We ran DFT-PBEsol on A15 Mo3Os [Pm-3n] (-1.2% biaxial strain in the (001) plane) and found that its mass per unit volume is 13.36 g cm⁻³, its average nearest-neighbour interatomic distance is 2.525 Å, its smallest first-neighbour distance of osmium is 2.730 Å, its longest Os bond length in the first coordination shell is 2.775 Å and its strain perpendicular to the (001) plane is 0.874 %. As measured, unstrained Mo3Os (Pm-3n) has a density of 13.1 g/cm³ (approximate).
We ran DFT-PBEsol on ordered In0.75Al0.25P [Pmmm, No. 47] and found that its mean atomic volume is 19.9 A^3/atom.
We ran SevenNet-l3i5 (machine-learned potential) on ordered KCd0.5Hg0.5Cl3 [P4/mmm, No. 123] and found that its formation enthalpy is -1.30 eV/atom.
We ran DFT (LDA) on AgLaI4 [Pmc21, No. 26] and found that its mean atomic volume is 37.0 A^3/atom.
When Mg2ZrGeO6 [R3, No. 146] is calculated with GW (G₀W₀@PBEsol), the computed band gap is 5.78 eV.
When Ga5AlP6 [Cm, No. 8] is calculated with DFT-PBEsol, the directionally averaged hole effective mass (harmonic mean) is 0.285 m0.
We ran DFT-PBE on cubic SrTiO3 (-1% biaxial strain in the (001) plane) and found that its lowest optical phonon frequency at Γ (imaginary shown as negative) is -163.7 1/cm, its mean high-frequency relative permittivity is 6.325, its directionally averaged long-wavelength refractive index is 2.515 and its extraordinary minus ordinary refractive index is -0.019. As measured, unstrained SrTiO3 (Pm-3m) has an electronic permittivity of 6.2 (from n squared) and a refractive index of 2.49. As measured, unstrained SrTiO3 (phase not stated) has a size of the birefringence of 0.001 (single crystal, 99% 18O-substituted, ferroelectric, approximate low-temperature maximum, zero field, rotating analyzer).
We ran TASK on rock-salt SrS [Fm-3m] (at 3 GPa) and found that its directionally averaged hole effective mass (harmonic mean) is 0.624 m0.
We ran SevenNet-l3i5 (machine-learned potential) on NbReP [Pnma, No. 62] and found that its formation enthalpy is -0.61 eV/atom.
When VZn2Al [P4/mmm, No. 123] (-1% biaxial strain in the (100) plane) is calculated with DFT-PBE, the mean atomic volume is 13.9 A^3/atom.
When WMo2ReS8 [P3m1, No. 156] is calculated with PBE+D3(BJ), the lattice parameter a is 3.149 Å, the cell length c is 24.03 Å, the mass per unit volume is 6.585 g cm⁻³ and the average nearest-neighbour interatomic distance is 2.400 Å.
When Ge3Si [R3m] is calculated with DFT-r2SCAN, the lattice parameter a is 3.966 Å, the cell length c is 19.43 Å, the mass per unit volume is 4.630 g cm⁻³ and the average nearest-neighbour interatomic distance is 2.414 Å.